Calculated properties

When Hf2Pd3Zn (P4mm) is calculated with r2SCAN meta-GGA, the ρλ along the worst axis is 37.0 ×10⁻¹⁶ Ω m².
When Ba2Pt6ZnGe (C2/m) is calculated with r2SCAN meta-GGA, the ρλ along the worst axis is 68.3 ×10⁻¹⁶ Ω m².
We ran r2SCAN meta-GGA on Ti2Pd2Zn3 (C2/m) and found that its ρλ along the worst axis is 29.3 ×10⁻¹⁶ Ω m².
We ran r2SCAN meta-GGA on CaAu2Al2 (I4/mmm) and found that its ρλ along the worst axis is 15.3 ×10⁻¹⁶ Ω m².
When HfZrTiNi3PdAs4 (Pm) is calculated with r2SCAN meta-GGA, the ρλ along the worst axis is 160 ×10⁻¹⁶ Ω m².
We ran r2SCAN meta-GGA on ScTiP (Pnma) and found that its ρλ along the worst axis is 67.6 ×10⁻¹⁶ Ω m².
We ran r2SCAN meta-GGA on Sc3S2 (R-3m) and found that its ρλ along the worst axis is 28.6 ×10⁻¹⁶ Ω m² and its transport spin polarisation is 30 %.
We ran r2SCAN meta-GGA on CaRhAl4 (Pmma) and found that its ρλ along the worst axis is 29.6 ×10⁻¹⁶ Ω m².
When Hf5RuRh4 (P4/mmm) is calculated with r2SCAN meta-GGA, the ρλ along the worst axis is 9.69 ×10⁻¹⁶ Ω m².
We ran r2SCAN meta-GGA on Zr3NiGe3 (C2/m) and found that its ρλ along the worst axis is 31.8 ×10⁻¹⁶ Ω m².
We ran r2SCAN meta-GGA on MoPd4Au (Pmmm) and found that its ρλ along the worst axis is 18.4 ×10⁻¹⁶ Ω m².
When Rh3CuB2 (Ibam) is calculated with r2SCAN meta-GGA, the ρλ along the worst axis is 13.7 ×10⁻¹⁶ Ω m².
When Y3RhSi2 (Pnma) is calculated with r2SCAN meta-GGA, the ρλ along the worst axis is 104 ×10⁻¹⁶ Ω m² and the transport spin polarisation is 25 %.
When Ni2MnPtO8 (P2/m) is calculated with r²SCAN+U, the ρλ along the worst axis is 49.6 ×10⁻¹⁶ Ω m² and the transport spin polarisation is 100 %.
When Y2MgRh4Ge3 (P-4m2) is calculated with r2SCAN meta-GGA, the ρλ along the worst axis is 19.1 ×10⁻¹⁶ Ω m².
We ran r2SCAN meta-GGA on ZnAl3 (Cmmm) and found that its ρλ along the worst axis is 6.77 ×10⁻¹⁶ Ω m².